First-principles data

TaNbW2 (P4/mmm) by DFT (r2SCAN) (remark: metallic, and in good metals electrons carry most of the heat) => Pugh's ductility index (B/G) 3.40, speed of longitudinal sound waves 4.68 km s⁻¹, transverse elastic wave velocity vt 2.15 km s⁻¹, average speed of sound 2.43 km s⁻¹, Debye temperature TD 282 K, minimum phonon thermal conductivity 0.76 W m-1 K-1
Sc3Fe8Zn (R3m) by DFT (r2SCAN) (remark: metallic, and in good metals electrons carry most of the heat) => Pugh's ductility index (B/G) 1.83, speed of longitudinal sound waves 5.75 km s⁻¹, transverse elastic wave velocity vt 3.23 km s⁻¹, average speed of sound 3.60 km s⁻¹, Debye temperature TD 442 K, minimum phonon thermal conductivity 1.2 W m-1 K-1
La2Rh3ZnGe4 (P-4m2) by DFT (r2SCAN) (remark: metallic, and in good metals electrons carry most of the heat) => Pugh's ductility index (B/G) 3.73, speed of longitudinal sound waves 4.51 km s⁻¹, transverse elastic wave velocity vt 2.00 km s⁻¹, average speed of sound 2.26 km s⁻¹, Debye temperature TD 252 K, minimum phonon thermal conductivity 0.67 W m-1 K-1
Ca2Rh3IrSi4 (P-4m2) by DFT (r2SCAN) (remark: metallic, and in good metals electrons carry most of the heat) => Pugh's ductility index (B/G) 3.01, speed of longitudinal sound waves 5.52 km s⁻¹, transverse elastic wave velocity vt 2.65 km s⁻¹, average speed of sound 2.98 km s⁻¹, Debye temperature TD 347 K, minimum phonon thermal conductivity 0.92 W m-1 K-1
BaBiGaO4 (P2_1/m) by DFT (r2SCAN) => Pugh's ductility index (B/G) 2.34, speed of longitudinal sound waves 3.23 km s⁻¹, transverse elastic wave velocity vt 1.68 km s⁻¹, average speed of sound 1.88 km s⁻¹, Debye temperature TD 214 K, minimum phonon thermal conductivity 0.53 W m-1 K-1
KZn13 (Fm-3c) by DFT (r2SCAN) (remark: metallic, and in good metals electrons carry most of the heat) => Pugh's ductility index (B/G) 1.25, speed of longitudinal sound waves 4.92 km s⁻¹, transverse elastic wave velocity vt 3.06 km s⁻¹, average speed of sound 3.37 km s⁻¹, Debye temperature TD 398 K, minimum phonon thermal conductivity 0.97 W m-1 K-1
SrNi5P3 (Cmcm) by DFT (r2SCAN) (remark: metallic, and in good metals electrons carry most of the heat) => Pugh's ductility index (B/G) 2.02, speed of longitudinal sound waves 6.28 km s⁻¹, transverse elastic wave velocity vt 3.43 km s⁻¹, average speed of sound 3.83 km s⁻¹, Debye temperature TD 480 K, minimum phonon thermal conductivity 1.3 W m-1 K-1
Y12Cu6Bi (Im-3) by DFT (r2SCAN) (remark: metallic, and in good metals electrons carry most of the heat) => Pugh's ductility index (B/G) 2.49, speed of longitudinal sound waves 3.87 km s⁻¹, transverse elastic wave velocity vt 1.98 km s⁻¹, average speed of sound 2.22 km s⁻¹, Debye temperature TD 223 K, minimum phonon thermal conductivity 0.50 W m-1 K-1